DFT results

## Sr-Mg-In compound SrMg2In2 (I4/mmm)
r²SCAN+rVV10 results
volume per atom: 27.8 Å³ per atom

## Ba2TiVS6 (barium titanium vanadium sulfide) (P-3m1)
r2SCAN results
volume per atom: 22.6 Å³ per atom

## Ga2Ti5N3 (gallium titanium nitride) (R-3m), Cl_i center
r2SCAN results
binding energy of an extra chlorine atom to the host lattice: -2.71 eV
excess volume of the cell with one added Cl atom over the pristine cell: 18.5 Å³
M_tot(host cell + one Cl atom) − M_tot(host cell): 0.00 μB

## Ti-Zn-In compound Ti4ZnIn3 (P4/mmm)
r2SCAN results
mass density: 6.87 g/cc
energy relative to competing phases: 16 meV atom⁻¹
cohesion energy: 3.68 eV/atom
D(EF): 0.48 per eV per atom

## SrEuMnO4 (I4mm)
r2SCAN results
remark: the magnetic order is undecided
net spin moment: 0.44 μ_B/atom

## Eu-Ag-Ga compound EuAg4Ga (Cmmm)
r2SCAN results
elongation of the equilibrium crystal habit: 1.08
flatness of the equilibrium crystal habit: 1.07
area fraction of the dominant facet family in the Wulff shape: 36 %
mean surface energy of the equilibrium morphology: 0.895 J m⁻²
ΔEf (5 nm particle): -0.080 eV/atom
Wulff shape sphericity Ψ: 0.96

## Zr-Nb-Ag compound ZrNbAg (P4/nmm), (001)-oriented surface, slab: large
RPBE results
E_ads(F) from RPBE: -1.007 eV

## Zr15RuSi16 (zirconium ruthenium silicide) (C2)
r2SCAN results
calculated energy gap: 0.00 eV